Calculated properties

r2SCAN with HSE06's shift predicts that melt-quenched amorphous Ga0.16Ge0.4Te0.31S0.13 (remark: a learned potential made the glass; this method failed a lab check: Tauc gap, between like materials) has a computed optical band gap (Tauc) of 0.571 eV.
r2SCAN with HSE06's shift predicts that amorphous Si56Ba31Al13 oxynitride with 14% N (remark: a learned potential made the glass) has a computed optical band gap (Tauc) of 5.42 eV and a RI at 633 nm of 1.696.
r2SCAN with HSE06's shift gives amorphous Hf51Ti30Y19 oxide (remark: a learned potential made the glass) a computed optical band gap (Tauc) of 4.53 eV and a RI at 633 nm of 2.145.
r2SCAN with HSE06's shift predicts that melt-quenched amorphous zirconium hafnium oxynitride (Hf/(Zr+Hf) = 0.44, N/(N+O) = 0.2) (remark: a learned potential made the glass) has a computed optical band gap (Tauc) of 3.63 eV and a RI at 633 nm of 2.335.
r2SCAN with HSE06's shift predicts that melt-quenched amorphous In0.14Si0.29Te0.38Se0.19 (remark: a learned potential made the glass; this method failed a lab check: Tauc gap, between like materials) has a computed optical band gap (Tauc) of 1.35 eV.
r2SCAN with HSE06's shift gives melt-quenched amorphous Ti0.49La0.25Zr0.14Nb0.12O1.935 (remark: a learned potential made the glass) a computed optical band gap (Tauc) of 4.25 eV and a RI at 633 nm of 2.214.
r2SCAN with HSE06's shift predicts that amorphous Si66Mg20Ge14 oxide (remark: a learned potential made the glass) has a computed optical band gap (Tauc) of 5.84 eV and a RI at 633 nm of 1.513.
r2SCAN with HSE06's shift gives amorphous Zr83W17 oxide (remark: a learned potential made the glass) a computed optical band gap (Tauc) of 4.36 eV and a RI at 633 nm of 2.158.
r2SCAN with HSE06's shift predicts that melt-quenched amorphous Ge0.5Ti0.5O2 (remark: a learned potential made the glass) has a computed optical band gap (Tauc) of 4.50 eV and a RI at 633 nm of 1.990.
r2SCAN with HSE06's shift predicts that melt-quenched amorphous Na0.34Al0.31Si0.2Mg0.15O1.185 (remark: a learned potential made the glass) has a computed optical band gap (Tauc) of 5.08 eV and a RI at 633 nm of 1.554.
r2SCAN with HSE06's shift predicts that melt-quenched amorphous Al0.87Mg0.13O1.44 (remark: a learned potential made the glass) has a computed optical band gap (Tauc) of 5.37 eV and a RI at 633 nm of 1.661.
r2SCAN with HSE06's shift gives amorphous Si58B22Na12P8 oxide (remark: a learned potential made the glass) a computed optical band gap (Tauc) of 7.36 eV and a RI at 633 nm of 1.477.
r2SCAN with HSE06's shift predicts that melt-quenched amorphous Ga0.5Ta0.5O2 (remark: a learned potential made the glass) has a computed optical band gap (Tauc) of 4.83 eV and a RI at 633 nm of 1.974.
r2SCAN with HSE06's shift predicts that amorphous Zr62Hf20Si18 oxide (remark: a learned potential made the glass) has a computed optical band gap (Tauc) of 5.23 eV and a RI at 633 nm of 2.081.
r2SCAN with HSE06's shift gives amorphous Si64B28Ba8 oxide (remark: a learned potential made the glass) a computed optical band gap (Tauc) of 7.03 eV and a RI at 633 nm of 1.509.
r2SCAN with HSE06's shift predicts that melt-quenched amorphous Ge0.48Sb0.18Te0.21S0.13 (remark: a learned potential made the glass; this method failed a lab check: Tauc gap, between like materials) has a computed optical band gap (Tauc) of 0.317 eV.